Calculated properties

DFT-r2SCAN run on amorphous 1:2:1 indium-gallium-zinc oxide, Zn atom (neighbours O at 1.84, 1.88 and 1.90 Å; nearest metal Zn at 3.02 Å; 2.11 Å from the defect) at an O vacancy (charge +2; the missing O was bonded to 2 Ga and 1 Zn; nearest metals Zn at 2.1 Å, Ga at 2.7 Å, Ga at 2.9 Å, Ga at 3.3 Å and Ga at 3.3 Å) (remark: such values missed their lab check; a learned potential made the glass; includes a lasting rearrangement of the glass) finished: quadrupole coupling C_Q of ⁶⁷Zn = 56.0 MHz, field-gradient asymmetry η = 0.25
HSE06//r2SCAN+rVV10 run on AlN (10-10) surface, bare before adsorption, with 19.4 × 10¹⁴ F atoms/cm² adsorbed, reaction HF(g) → F(surface) + 1/2 H2(g), in-plane supercell area: 0.93 nm2 (remark: not checked against measurements; a rebuilt layer, which a real surface needn't reach) finished: mean reaction energy (from zero up to this coverage) = -0.84 eV
HSE06-D3(BJ)//r2SCAN+rVV10 run on H-covered Ge(001)-2×1, neutral C atom on Ge's site, 1.28 nm² cell (remark: r2SCAN+rVV10 missed its lab check) finished: segregation energy from the ninth atomic layer to the sixth atomic layer (negative if favourable) = -0.03 eV
r2SCAN+rVV10 run on beryllium-substituted zincblende GaN with a cation-site dopant fraction of 18.8% balanced by vacancies at 6.25% of the nitrogen positions, zero stress, one Ga39Be9N45 special quasirandom structure (SQS) finished: mean Bader charge of Ga = 1.62 e, mean Bader charge of Be = 1.72 e, mean Bader charge of N = -1.75 e
LAK on r2SCAN geometries run on amorphous InGaZnO4, O atom (bonded to 3 In; 2.87 Å from the defect) at interstitial H (charge -1; as H on metal; nearest metals Ga at 1.7 Å, Zn at 1.8 Å, Ga at 2.9 Å, Zn at 2.9 Å and Ga at 3.2 Å) (remark: such values missed their lab check; a learned potential made the glass; usually not the lowest form at this charge) finished: quadrupole coupling C_Q of ¹⁷O = 4.47 MHz
r2SCAN+rVV10 run on initially bare diamond(100), with symmetric dimers (2×1), after adsorbing 4.0 O per nm², 1.01 nm² cell (remark: a rebuilt layer, which a real surface needn't reach; from a provisional projection; its electronic state is in doubt; r2SCAN+rVV10's magnetism here may be an artefact) finished: mean ICOHP of the intact back bonds to C before the modification (surface C bonded to 1 O of the added atoms) = -11.31 eV, mean ICOHP of the intact back bonds to C after the modification (surface C bonded to 1 O of the added atoms) = -10.75 eV
PBEsol (partly with r2SCAN force constants) + T-matrix and Boltzmann transport run on alpha-Al2O3 (R-3c), Ag_Al center, charge state -2, off-center Ag, free-carrier scattering neglected, defect concentration 1×10²⁰ cm⁻³, directionally averaged (remark: the same calculation in r2SCAN missed its lab check on dopants that give free carriers; the defect's scattering is probably a little low; may not be converged in the phonon mesh) finished: lattice thermal conductivity at 300 K (free paths limited by boundaries to 20 nm) = 10.0 W/(m K), lattice thermal conductivity at 300 K (free paths limited by boundaries to 100 nm) = 14.9 W/(m K), lattice thermal conductivity at 300 K (free paths limited by boundaries to 1000 nm) = 20.2 W/(m K)
r2SCAN ΔSCF on r2SCAN+rVV10 geometries run on uncovered (111) face of rhodium, Mo atom (in Cl4Mo; bonded to 4 Cl, and to 3 Rh of the surface) of the adsorbed product of the step MoCl5 → MoCl4* + Cl*, coverage = 1.01/nm2 (remark: not checked against measurements; the product may have lower forms; about the mean of a spin-split line; may include a change of magnetic state; less sure for a transition metal in a compound) finished: core-level Mo 3d5/2 binding-energy shift (relative to Mo bonded to 6 C in gaseous hexacarbonylmolybdenum, after adding the adsorbate-free surface's work function) = -1.29 eV, final-state (screening) part of the Mo 3d5/2 shift (relative to Mo bonded to 6 C in gaseous hexacarbonylmolybdenum, after adding the adsorbate-free surface's work function) = -3.14 eV
DFT-r2SCAN run on wurtzite GaN with Sc on 8.33% of the cation sites, (0001) film at -1% biaxial strain, one quasi-random Ga44Sc4N48 cell (remark: the same calculation in HSE06 missed its lab check) finished: theoretical band gap (counting any defect levels) = 2.62 eV
r2SCAN+rVV10//rev-vdW-DF2 run on the reaction Ir(MeCp)(cod)(g) + 75/2 H2O2(g) → Ir(s) + 14 CO2(g) + 47 H2O(g), cod: 1,5-cyclooctadiene (remark: this method missed its lab check, putting depositions too far uphill) finished: electronic reaction energy = -120.18 eV, reaction free energy with each gas at 1 bar (200 °C) = -135.75 eV, reaction free energy with each gas at 1 bar (300 °C) = -138.83 eV, reaction free energy with each gas at 1 bar (400 °C) = -141.82 eV
DFT-HSE06 run on amorphous InGaO_x (In/Ga = 1/5), O vacancy (charge +1; the missing O was bonded to 3 Ga; nearest metals Ga at 1.8 Å, Ga at 1.8 Å, Ga at 2.1 Å, Ga at 3.6 Å and Ga at 3.7 Å) (remark: not checked against measurements; a learned potential made the glass) finished: energy relative to the mean of the two neighbouring charge states (positive if this form is never stable) = 1.04 eV
DFT-HSE06 run on beta-Si3N4, B_Si-P_Si pair, charge +1, spin 1/2, about C1 symmetry, nucleus: Si with 4 N at 1.72 to 1.77 Å, 3.25 Å from the atom with the most spin (remark: the isotropic part lacks core polarization) finished: principal ²⁹Si hyperfine value (smallest in size) = 4.04 MHz, principal ²⁹Si hyperfine value (middle in size) = 5.37 MHz, principal ²⁹Si hyperfine value (largest in size) = 5.51 MHz
r2SCAN+rVV10 run on orthorhombic HfO2 (Pbcn, nonpolar) with cation substitution levels of 6.25% La and 6.25% Sc and a compensating O-site vacancy fraction of 3.12%, zero stress, one Hf28La2Sc2O62 special quasirandom structure (SQS) (remark: not checked against measurements) finished: shortest edge of the pseudocubic cell = 4.952 Å, middle edge of the pseudocubic cell = 5.217 Å, longest edge of the pseudocubic cell = 5.657 Å
optB88-vdW//rev-vdW-DF2 run on the reaction MoOCl4* → MoOCl3* + Cl* on Mo(110) precovered with 10.7 Si per nm², 1.12 nm² cell (remark: the same calculation in rev-vdW-DF2 missed its lab check on clean surfaces' barriers; the surface itself rearranges; an adsorbed state may be short-lived; it may split as it lands; a ligand has nearly left the adsorbed molecule) finished: activation barrier from the adsorbed reactant = 0.30 eV
rev-vdW-DF2//r2SCAN+rVV10 run on atomic N on mono-H-terminated Si(110), coverage 0.80 per nm², reacted: NH (with H from the surface, on Si) (remark: not checked against measurements; other products may be lower) finished: reactive adsorption energy from the gas (negative if exothermic) = -4.65 eV
DFT-r2SCAN run on amorphous InGaO_x (In/Ga = 3/1), O atom (bonded to 4 In; 3.26 Å from the defect) at an O vacancy (charge 0; the missing O was bonded to 2 In and 1 Ga; nearest metals Ga at 1.6 Å, In at 2.0 Å, In at 2.2 Å, Ga at 3.0 Å and In at 3.5 Å) (remark: such values missed their lab check; a learned potential made the glass) finished: quadrupole coupling C_Q of ¹⁷O = 2.23 MHz, field-gradient asymmetry η = 0.84
ωB97X-D3(BJ) run on reactant complex of the gas-phase ligand exchange AlH(CH3)2 + AlH(CH3)2 → AlH2(CH3) + Al(CH3)3, singlet state finished: entropy at 298 K and 1 bar relative to the separated reactants = -193.0 J/(mol K), Al-Al distance (additional bond between the two reactants) = 2.59 Å, Al-Al Mayer bond order (additional bond between the two reactants) = 0.30, H-Al distance (additional bond between the two reactants) = 1.74 Å, H-Al Mayer bond order (additional bond between the two reactants) = 0.47, total Hirshfeld charge on the first reactant's atoms = 0.00 e
DFT-r2SCAN run on TiAlN2 (I4_1/amd), hydrogen trapped by the aluminum vacancy, 1 N adjacent to H, one Ti atom relocated from its regular position to one of the Al sites (remark: not checked against measurements; the lone vacancy reconstructs, with one Ti atom moved from its own site to a site of Al) finished: binding energy of interstitial H to the vacancy (positive if they attract, without zero-point energy) = 2.15 eV, binding energy of interstitial H to the vacancy (positive if they attract, with zero-point energy) = 2.13 eV
DFT-r2SCAN run on amorphous InGaO_x (In/Ga = 1/2), O atom (bonded to 2 In and 2 Ga; to 2 In and 1 Ga without the defect; 3.97 Å from the defect) at interstitial H (charge -1; as a hydroxyl; nearest metals Ga at 2.5 Å, In at 2.6 Å, Ga at 2.7 Å, In at 2.7 Å and In at 3.5 Å) (remark: not checked against measurements; a learned potential made the glass; metals trap two of the electrons, and in HSE06 such forms are almost never as stable as charge +1; includes a lasting rearrangement of the glass; without the cell's charged background, about 0.2 eV higher per unit of positive charge; with the core hole its sign may differ) finished: initial-state O 1s binding-energy shift (relative to its element's mean in the defect-free film) = -0.11 eV, initial-state O 1s binding-energy shift (relative to the same atom without the defect) = 0.49 eV
DFT-r2SCAN run on SiC (P6_3mc), SSSF (1,3) on (0001), 4H polytype, Zhdanov notation read towards the Si face, fault repeat distance 50 Å (remark: not checked against measurements) finished: theoretical band gap narrowing = 0.175 eV, valence band edge relative to the perfect crystal's = 0.014 eV, conduction band edge relative to the perfect crystal's = -0.161 eV
optB88-vdW//rev-vdW-DF2 run on the reaction SiHN(C(CH3)(NCH(CH3)2))(CH(CH3)2)* → SiN(C(CH3)(NCH(CH3)2))(CH(CH3)2)* + H* on Cu(111) (remark: the same calculation in rev-vdW-DF2 missed its lab check) finished: activation barrier from the adsorbed reactant = 0.35 eV
PBEsol on HSE06 geometries run on SiO2/Si0.75Ge0.25(001) stack with the Si0.75Ge0.25 coherently strained to silicon, O vacancy (charge 0; 0.3 Å into the Si0.75Ge0.25 from the interface; nearest its centre are Si at 1.4 Å, Si at 1.4 Å and O at 2.4 Å) in a stack (remark: atoms' shifts narrowly missed their lab check; one small model of the interface; the alloy is an ordered stand-in) finished: initial-state Si 2p binding-energy shift caused by the defect (mean over 2 atoms 1.4 Å from the defect's centre) = -0.07 eV, initial-state O 1s binding-energy shift caused by the defect (one atom 2.4 Å from the defect's centre) = 0.06 eV, initial-state O 1s binding-energy shift caused by the defect (one atom 2.5 Å from the defect's centre) = 0.06 eV, initial-state O 1s binding-energy shift caused by the defect (one atom 3.0 Å from the defect's centre) = 0.04 eV, initial-state Si 2p binding-energy shift caused by the defect (one atom 3.0 Å from the defect's centre) = 0.08 eV, initial-state Si 2p binding-energy shift caused by the defect (one atom 3.2 Å from the defect's centre) = 0.07 eV
LAK on r2SCAN geometries run on amorphous 1:1:2 indium-gallium-zinc oxide, O atom (bonded to 1 In and 2 Zn at 1.91 to 2.02 Å), quenched sample no. 5, free of defects (remark: such values missed their lab check; a learned potential made the glass) finished: quadrupole coupling C_Q of ¹⁷O = 4.49 MHz
rev-vdW-DF2//r2SCAN+rVV10 run on methyl-terminated amorphous SiO2 with residual OH (2.8 Si-CH3 and 1.4 OH per nm²), a model of SiOCH, reaction O-H* + Hf(MeCp)2Me2 → O-Hf(MeCp)Me2* + MeCpH (Hf(MeCp)2Me2 = dimethylbis(methylcyclopentadienyl)hafnium), 1.45 nm² periodic slab model (remark: not checked against measurements; one patch of a glass that a learned potential made; the slab may have a lower form) finished: reaction energy (from the separated reactants to the adsorbed products) = -0.88 eV, reaction energy (from the separated reactants to the separated products) = -0.48 eV, desorption energy of the gaseous product = 0.40 eV